[r2SCAN+rVV10] (001) NaSn8Ge22MoTe32 surface (#8): surface energy = 0.35 J/m²
[r2SCAN] (211) half-Heusler MnIrSb surface: surface energy = 1.41 J/m²
[r2SCAN+rVV10] (001) ordered SnTe0.5S0.5 surface (#11) (remark: perhaps lowered by a distortion): surface energy = 0.39 J/m²
[r2SCAN] (110) Co10GeB3 surface (#225): surface energy = 2.38 J/m²
[r2SCAN+rVV10] (001) Sr4Bi2Te surface (#122) (remark: may be polar): surface energy = 0.71 J/m²
[r2SCAN] (001) Li2ZnF4 surface (#91): surface energy = 0.56 J/m²
[r2SCAN+rVV10] (1-11) TlBi15O8F32 surface (#1) (remark: may be polar): surface energy = 0.60 J/m²
[r2SCAN+rVV10] (101) Sr3Al2N4 surface (#52): surface energy = 1.30 J/m²
[r2SCAN] (31-1) BaIn4O7 surface (#15): surface energy = 0.75 J/m²
[r2SCAN+rVV10] (310) Ba3SnSi3Se surface (#9): surface energy = 0.67 J/m²
[r2SCAN+rVV10] (110) AcBiO2Te surface (#63): surface energy = 0.74 J/m²
[r2SCAN+rVV10] (001) ordered Mg0.5Hg0.5Te surface (#122): surface energy = 0.40 J/m²